Calculated properties

r2SCAN run on Sn2CuCoSc2 (space group P3m1) finished: bulk modulus = 88 GPa
r2SCAN run on Fe4YSi2 (space group Pnnm) (remark: the magnetic order is undecided) finished: net moment = 1.31 μB/atom
r2SCAN+rVV10 run on MoCd15Hg8Se16S8 (space group P1) finished: bulk modulus = 53 GPa
r2SCAN run on NaGe2N3 (space group Cmc21), (110) slab finished: surface energy = 1.26 J/m2
r2SCAN+rVV10 run on Ag3YTe3 (space group R-3), v_{Te}⁰ defect, Te-rich conditions finished: defect formation energy = 1.96 eV
the study of adsorption in HSE06+D4 (starting from r2SCAN's structures) run on MnLiI3 (space group R-3), (01-15) slab, slab: large finished: adsorption energy of CO by HSE06+D4 = -0.47 eV
G0W0 with the Bethe-Salpeter equation (from r2SCAN) run on ilmenite magnesium metastannate (remark: estimated for the indirect exciton, with the direct one at 5.30 eV) finished: theoretical optical gap by G0W0 and the Bethe-Salpeter equation = 5.07 eV; vs experiment: MgSnO3 (phase not stated): optical gap 3.38 eV (film, direct allowed, spray-deposited from 1:1 Mg:Sn solution, annealed at 500 C, Tauc plot)
B3LYP run on Ba7NiTa16O48 (space group Cm) (remark: the magnetic order is undecided) finished: net moment = 0.03 μB/atom
r2SCAN run on Mn2P5O16 (space group P2/c) finished: shear modulus = 40 GPa, Young's modulus = 94 GPa
an optimally tuned hybrid with spin-orbit coupling run on pyrochlore Bi2Sn2O7 (space group Fd-3m) finished: theoretical band gap = 3.68 eV; vs experiment: Bi2Sn2O7 (phase not stated): optical gap 2.79 eV (powder, direct-transition Tauc plot, UV-vis diffuse reflectance)
r2SCAN run on ordered MgGa0.25Al0.75CrS4 (space group P2/m), (100) slab (remark: may be polar) finished: surface energy = 0.84 J/m2
DD-RSH-CAM with spin-orbit coupling run on caesium hexafluorohafnate (Cs2HfF6) (space group P-3m1) finished: theoretical band gap = 13.38 eV
PBEsol run on SnSc3C (space group Pm-3m) finished: shear modulus = 88 GPa, Young's modulus = 208 GPa
r2SCAN+rVV10 run on InBi2Se4 (space group R-3m) finished: volume = 27.7 Å³/atom
HSE06 run on MgPTe3 (space group C2/m) finished: theoretical least direct gap = 1.56 eV
r2SCAN run on Fe3Ni3B2 (space group P21) finished: shear modulus = 94 GPa, Young's modulus = 245 GPa
band alignment (HSE06, as a correction to r2SCAN+rVV10) run on WBiBaKO6 (space group F-43m), (100) slab, against: GaAs (remark: about 1.9 eV less on a face of like energy; a learned potential puts a cut that couldn't be used 0.07 J/m² lower; the crystal distorts in a learned potential) finished: barrier for electrons from GaAs by HSE06 = 2.82 eV
HSE06 run on InMg2CuS4 (space group Pmn21) finished: theoretical least direct gap = 2.50 eV, density = 3.33 g/cm³, energy above competing phases = 16 meV/atom
HSE06 run on SmAlO3 (space group Pnma) (remark: 4f levels left out) finished: theoretical least direct gap = 6.21 eV
the study of doping limits (r2SCAN+rVV10, against HSE06's band edges) run on CuCd2GaTe4 (space group I-42m) finished: n-type doping limit below the conduction-band bottom = 0.51 eV, p-type doping limit above the valence-band top = 0.19 eV, higher doping limit = 0.51 eV
r2SCAN run on awaruite (Ni3Fe), (111) slab (remark: on (111), next to Fe and Ni) finished: barrier to splitting adsorbed N2 in r2SCAN = 2.05 eV, barrier to splitting gaseous N2 in r2SCAN = 1.83 eV, energy of N2's fragments side by side in r2SCAN = 0.96 eV, transition-state energy for splitting N2 in r2SCAN = 1.826 eV
r2SCAN run on Gd2LuNi9 (space group R3m) finished: shear modulus = 61 GPa, Young's modulus = 161 GPa
r2SCAN+rVV10 run on CdTl2SiTe4 (space group I-42m) finished: net moment = 0.00 μB/atom
r2SCAN run on Ru3Zr2Si4 (space group C2/c) finished: volume = 14.8 Å³/atom
r2SCAN run on CoMo4Ta5 (space group P4/mmm), (105) slab finished: surface energy = 2.84 J/m2
HSE06 run on InAsTe3 (space group R3m) finished: theoretical band gap = 0.56 eV
r2SCAN run on ordered BeSiAs1.5P0.5 (space group C2) finished: theoretical least direct gap = 1.34 eV
r2SCAN run on Hf3ZrN (space group Cm), dilute W solute finished: heat of solution of W = 1.36 eV, heat of solution of W at saturation = 1.59 eV, change of volume by one atom of W = -9.2 Å³
HSE06 run on Mn5Ba6O16 (space group Cmce) finished: theoretical least direct gap = 3.72 eV, theoretical band gap with spin-orbit coupling = 3.71 eV
r2SCAN run on In3Rh2Y3 (space group P-62m) finished: net moment = 0.00 μB/atom
HSE06+D3 run on defect chalcopyrite zinc aluminum telluride finished: theoretical least direct gap = 2.56 eV, theoretical band gap with spin-orbit coupling = 1.99 eV, density = 5.15 g/cm³, energy above competing phases = -31 meV/atom; vs experiment: density 4.95 g/cm³ (defect chalcopyrite (uncertain))
r2SCAN run on MgBa2Li6 (space group C2/m) finished: bulk modulus = 13 GPa